DFT results

At the r2SCAN+rVV10 level, Rb4PaU3S8 (R-3m) shows a net spin moment of 0.0 μB/atom.
According to r²SCAN, Np3O9Rb (Pm) has a net spin moment of 0.2 μB/atom.